DFT results

RaSr2S3 (P-3m1) was studied in HSE06, where its theoretical energy band gap equals 3.2 eV.

Within r2SCAN, K3Ca3IO8 (R-3m) is found to have a theoretical energy band gap of 1.2 eV.

Within r2SCAN, Na2ErSbS4 (P2/m) (remark: 4f levels left out) is found to have a theoretical energy band gap of 1.8 eV.

Within HSE06, Ti2S3 (P21/m) is found to have a theoretical energy band gap of 0.0 eV.

RbCu4F8 (C2/m) was studied in r2SCAN+U, where its theoretical energy band gap equals 0.0 eV.

VSb2 (Fddd) was studied in r2SCAN, where its theoretical energy band gap equals 0.0 eV.

Within HSE06, PtIrO4 (I41md) is found to have a theoretical energy band gap of 1.2 eV.

Within HSE06, Fr2RbHg2F7 (I4/mmm) is found to have a theoretical energy band gap of 3.0 eV.